Within r2SCAN, SrRu2As2 [I4/mmm] is found to have an absorption of a small sphere in water (400 to 700 nm) of 18 μm²/μm³ and an absorption of a small sphere in water (700 to 1350 nm) of 6.4 μm²/μm³.

tetragonal Y5Rh4Cu [P4/mmm] was studied in r2SCAN, where its absorption of a small sphere in water (400 to 700 nm) equals 25 μm²/μm³ and its absorption of a small sphere in water (700 to 1350 nm) equals 5.8 μm²/μm³.

Within r2SCAN, cubic CuCr5S8 [F-43m] is found to have an absorption of a small sphere in water (400 to 700 nm) of 9.9 μm²/μm³ and an absorption of a small sphere in water (700 to 1350 nm) of 5.0 μm²/μm³.

Within r2SCAN, orthorhombic Ir2PdZn8 [Cmmm] is found to have an absorption of a small sphere in water (400 to 700 nm) of 20 μm²/μm³ and an absorption of a small sphere in water (700 to 1350 nm) of 4.5 μm²/μm³.

Pd3S2 [C2/c] was studied in r2SCAN, where its absorption of a small sphere in water (400 to 700 nm) equals 24 μm²/μm³ and its absorption of a small sphere in water (700 to 1350 nm) equals 6.2 μm²/μm³.

orthorhombic YPtSn3 [Cmmm] was studied in r2SCAN, where its absorption of a small sphere in water (400 to 700 nm) equals 14 μm²/μm³ and its absorption of a small sphere in water (700 to 1350 nm) equals 4.3 μm²/μm³.

hexagonal Zr6CuSe2 [P-62m] was studied in r2SCAN, where its absorption of a small sphere in water (400 to 700 nm) equals 14 μm²/μm³ and its absorption of a small sphere in water (700 to 1350 nm) equals 4.3 μm²/μm³.

Within r2SCAN, orthorhombic SrNbO3 [Pnma] is found to have an absorption of a small sphere in water (400 to 700 nm) of 11 μm²/μm³ and an absorption of a small sphere in water (700 to 1350 nm) of 52 μm²/μm³.